HfMoSi [Pnma], (210) surface by PET-MAD, on structures that it relaxed and DFT didn't (remark: on (210), next to Hf and Mo) → MLIP energy of adjacent coadsorbed NH3 fragments (MLIP-relaxed structures) -2.31 eV
Li2ZnSnO4 [I-4m2], (100) surface by PET-MAD, on structures that it relaxed and DFT didn't (remark: on (100), N next to Sn, H to O) → MLIP energy of adjacent coadsorbed NH3 fragments (MLIP-relaxed structures) -0.58 eV